formula & symmetry & case & experimental value & theory & formation energy [eV/atom] \\
\hline
Cd1 P4 & P21/c & - & - & DFT (r2SCAN) & -0.1 \\
Al1 Li2 Zn1 & F-43m & - & - & r²SCAN+rVV10 & -0.2 \\
As1 La1 O1 Zn1 & R-3m & - & - & DFT (r2SCAN) & -2.1 \\
ordered Zr0.5Ti0.5Te2 & P2/m & - & - & r²SCAN+D4 & -0.9 \\
YbSiF6 & R-3 & - & - & DFT (r2SCAN) & -3.7 \\
Ac1 Ba1 Te2 & P63/mmc & - & - & DFT-PBEsol & -1.6 \\
Hg1 In1 Mg2 & I4/mmm & spin-restricted & - & DFT (r2SCAN) & -0.2 \\
wolframite-type ScTaO4 & - & - & - & DFT (r2SCAN) & -3.5 \\
Zr2SiN & P63/mmc & - & - & DFT-PBEsol & -1.3 \\
Br4 In3 Tl1 & Amm2 & - & - & optB86b-vdW & -0.7 \\
Au1 Li1 Na1 & Pnma & - & - & DFT-PBE & -0.3 \\
Cd1 Mg5 O12 Te2 & P31 & - & - & DFT (r2SCAN) & -2.2 \\
Hg24 Pb17 Se11 & P4/mmm & - & - & DFT (r2SCAN) & -0.3 \\
Y2UO6 & Immm & - & - & r²SCAN+D4 & -3.8 \\
MgRh2Cd & Fm-3m & - & - & DFT-PBEsol & -0.2 \\
Hf1 O3 Sn1 & R3m & - & - & DFT (r2SCAN) & -2.7 \\
Ta1 Te6 W2 & Cm & - & - & rev-vdW-DF2 & -0.1 \\
P2 Sr3 & P-3m1 & - & P2 Sr3 (phase not stated): formation enthalpy -152 kcal/mol (298 K) & DFT (r2SCAN) & -1.2 \\
beta-PbTeO3 & - & - & - & DFT (r2SCAN) & -1.2 \\
Au1 Ra1 & Pm-3m & - & - & DFT (r2SCAN) & -0.7 \\
Cu1 La1 P1 & P-6m2 & - & - & r²SCAN+rVV10 & -1.1 \\
Be1 O3 Th1 & Pm-3m & - & - & hybrid DFT (HSE06) & -3.2 \\
In3 N1 Sr3 & Cmcm & - & - & r²SCAN+rVV10 & -0.6 \\
Ge1 Ti1 & Pnma & spin-restricted & - & r²SCAN+rVV10 & -0.7 \\
Ca3 Lu2 O12 Sn3 & Ia-3d & - & - & DFT (r2SCAN) & -2.7 \\
Au2 I5 Li3 & C2221 & - & - & DFT (r2SCAN) & -0.9 \\
Ca3 In1 & Pm-3m & - & - & DFT-PBEsol & -0.2 \\
CuBe2BS4 & I-42m & - & - & hybrid DFT (HSE06) & -0.8 \\
Al1 Pa5 Sb3 & P63/mcm & - & - & r²SCAN+rVV10 & -0.5 \\
Ca1 Cu1 O2 & P4/mmm & - & - & r²SCAN+rVV10 & -2.1 \\
Ce1 Cs1 Cu1 S3 & Cmcm & - & - & DFT (r2SCAN) & -1.6 \\
Ac1 Bi2 Ni2 & P4/nmm & - & - & DFT (r2SCAN) & -0.4 \\